First-principles data

r2SCAN+rVV10 predicts that a Cd_{Ge} center in Ge4SSe3 (#2) (ordered alloy, Wyckoff position 2i with 1 S and 2 Se neighbors at an average distance of 2.53 Å) has a Bader charge on Cd for defect charge state q = 0 of 0.86 e.